First-principles data

Sr₂Eu₂Sb₂O (I4/mmm), pair: Eu Sr | PET-OMATPES, in a cluster expansion on structures that the potential relaxed and DFT didn't (remark: or higher) | temperature for complete loss of chemical long-range order from an MLIP cluster expansion (CE): 4000 K
Ca₂Pt₂Zn (Immm), pair: Pt Zn | PET-MAD, in a cluster expansion on structures that the potential relaxed and DFT didn't (remark: or higher) | temperature for complete loss of chemical long-range order from an MLIP cluster expansion (CE): 4000 K